Simulation summary

rhombohedral copper chromium disulfide (CuCrS2) (space group R3m); r2SCAN and PBEsol+U; second-order elastic constant C11 158 GPa; second-order elastic constant C12 56.7 GPa; second-order elastic constant C13 69.0 GPa; second-order elastic constant C33 220 GPa; second-order elastic constant C44 39.1 GPa; second-order elastic constant C14 -6.6 GPa